At the MACE-MPA-0 (machine-learned potential) level, the (110) ordered PbSe0.5Te0.5 surface in Pmc21, no. 26 (12.7 Å slab) shows a surface energy of 0.1 J/m².